Simulation summary

Task: estimate the EAM (force field) result for Ni7Cu2 (P-31m).
Answer: C44 65.24 GPa, VRH Poisson's ratio 0.314, polycrystalline longitudinal sound velocity 5.610 km/s, polycrystalline transverse sound velocity 2.924 km/s and Debye temperature (elastic) 435.2 K

Task: estimate the LDA+SOC result for the Mg-Zr-Rh-In compound MgZrRhIn (F-43m, #216).
Answer: C44 90.75 GPa, VRH Poisson's ratio 0.334, polycrystalline longitudinal sound velocity 5.032 km/s, polycrystalline transverse sound velocity 2.515 km/s and Debye temperature (elastic) 326.1 K

Task: estimate the SevenNet-0 (machine-learned potential) result for ordered KO3I0.5Br0.5 (R3m, #160).
Answer: C44 7.62 GPa, ω_max(Γ) of the simulation cell 784.3 cm^-1, VRH Poisson's ratio 0.294, polycrystalline longitudinal sound velocity 2.997 km/s, polycrystalline transverse sound velocity 1.618 km/s and Debye temperature (elastic) 201.9 K

Task: estimate the MACE-MPA-0 (machine-learned potential) result for titanium rhodium silicide (Ti2RhSi2) (P4/mbm, #127).
Answer: C44 107.2 GPa, VRH Poisson's ratio 0.274, polycrystalline longitudinal sound velocity 6.737 km/s, polycrystalline transverse sound velocity 3.760 km/s and Debye temperature (elastic) 510.6 K

Q: What does PET-OMat-S (machine-learned potential) give for the Fe-Mo-Mn compound Fe2MoMn (Immm, #71)?
A: The C44 is 119.3 GPa, the VRH Poisson's ratio is 0.311, the polycrystalline longitudinal sound velocity is 5.583 km/s, the polycrystalline transverse sound velocity is 2.924 km/s and the Debye temperature (elastic) is 420.7 K.

Task: estimate the EAM (force field) result for the Ta-Mo compound Ta4Mo3 (R3m, #160).
Answer: C44 81.52 GPa, VRH Poisson's ratio 0.325, polycrystalline longitudinal sound velocity 4.860 km/s, polycrystalline transverse sound velocity 2.476 km/s and Debye temperature (elastic) 322.2 K

Task: estimate the PET-OMat-S (machine-learned potential) result for the Ti-Rh-Pt-Ga compound Ti2RhPtGa2 (P-6m2, #187).
Answer: C44 20.12 GPa and VRH Poisson's ratio 0.374

Task: estimate the PET-OMat-S (machine-learned potential) result for ordered TiTa0.5Nb0.5Al6 (P4/mmm, #123).
Answer: C44 89.54 GPa and VRH Poisson's ratio 0.196

Task: estimate the PET-OMat-S (machine-learned potential) result for the Fe-Pd compound Fe4Pd5 (I4/mmm, #139) (remark: doubtful: the cell is unstable against strain in DFT).
Answer: C44 72.58 GPa, VRH Poisson's ratio 0.345, polycrystalline longitudinal sound velocity 4.723 km/s, polycrystalline transverse sound velocity 2.299 km/s and Debye temperature (elastic) 318.7 K

Task: estimate the SevenNet-0 (machine-learned potential) result for calcium copper arsenide (CaCuAs) (P-6m2, #187).
Answer: C44 17.18 GPa, VRH Poisson's ratio 0.335, polycrystalline longitudinal sound velocity 4.532 km/s, polycrystalline transverse sound velocity 2.259 km/s and Debye temperature (elastic) 275.9 K

Task: estimate the SevenNet-0 (machine-learned potential) result for the Co-Cu-Al compound Co3CuAl3 (R3m, #160).
Answer: C44 47.00 GPa and VRH Poisson's ratio 0.369

Q: What does MACE-MPA-0 (machine-learned potential) give for titanium vanadium nickel silicide (TiVNi2Si4) (I4/mmm, #139)?
A: The C44 is 74.06 GPa, the VRH Poisson's ratio is 0.337, the polycrystalline longitudinal sound velocity is 6.843 km/s, the polycrystalline transverse sound velocity is 3.390 km/s and the Debye temperature (elastic) is 492.7 K.

Q: What does PET-OMat-S (machine-learned potential) give for lanthanum iron silicide (LaFeSi3) (I4mm, #107)?
A: The C44 is 59.47 GPa, the VRH Poisson's ratio is 0.258, the polycrystalline longitudinal sound velocity is 5.985 km/s, the polycrystalline transverse sound velocity is 3.419 km/s and the Debye temperature (elastic) is 439.0 K.

Q: What does PET-OMat-S (machine-learned potential) give for SrLaPt2As2 (P-3m1)?
A: The C44 is 26.91 GPa, the VRH Poisson's ratio is 0.330, the polycrystalline longitudinal sound velocity is 3.724 km/s, the polycrystalline transverse sound velocity is 1.875 km/s and the Debye temperature (elastic) is 218.3 K.

Task: estimate the DFT-PBEsol result for ordered Mg0.25Hg0.5Zn0.25Te (R3m, #160).
Answer: C44 12.61 GPa, VRH Poisson's ratio 0.344, polycrystalline longitudinal sound velocity 3.088 km/s, polycrystalline transverse sound velocity 1.506 km/s and Debye temperature (elastic) 157.7 K

Q: What does MACE-MPA-0 (machine-learned potential) give for the Ta-Rh-Pt compound Ta5RhPt4 (P4/mmm, #123)?
A: The C44 is 124.8 GPa, the VRH Poisson's ratio is 0.327, the polycrystalline longitudinal sound velocity is 4.661 km/s, the polycrystalline transverse sound velocity is 2.361 km/s and the Debye temperature (elastic) is 310.8 K.